r2SCAN+rVV10 gives AlBa3Sb3 [#64] a rms displacement along one axis at 0 K (Ba) of 0.043 Å, a rms displacement along one axis at 0 K (Al) of 0.054 Å and a rms displacement along one axis at 0 K (Sb) of 0.042 Å.

r2SCAN+rVV10 gives InSbSe2 [#166] a rms displacement along one axis at 0 K (In) of 0.048 Å, a rms displacement along one axis at 0 K (Sb) of 0.047 Å and a rms displacement along one axis at 0 K (Se) of 0.048 Å.

r2SCAN+rVV10 gives Cd4S3Se [#160] a rms displacement along one axis at 0 K (Cd) of 0.048 Å, a rms displacement along one axis at 0 K (Se) of 0.046 Å and a rms displacement along one axis at 0 K (S) of 0.054 Å.

r2SCAN+rVV10 gives WMoTe2Se2 [P-6m2] a rms displacement along one axis at 0 K (W) of 0.028 Å, a rms displacement along one axis at 0 K (Mo) of 0.033 Å, a rms displacement along one axis at 0 K (Te) of 0.034 Å and a rms displacement along one axis at 0 K (Se) of 0.037 Å.